{"formula": "C substituting for Si at the coincidence interface of C54 TiSi₂(001) with bcc Ta(110)", "case": "substituting for Si 0.2 Å from the interface plane, one solute atom per 1.18 nm², matched at 6:15 surface cells, rotated by 10.7°, Ta strained by 1.6% and 0.2%, with a the shortest axis and c the longest", "xc": "r2SCAN", "remark": "not checked against measurements; an idealized interface, with no sites tried inside the Ta; a lower, rearranged form isn't counted", "segregation energy from its most stable form, off the lattice sites beside an empty Si site, in bulk TiSi2 (negative if bound) [eV]": -2.20}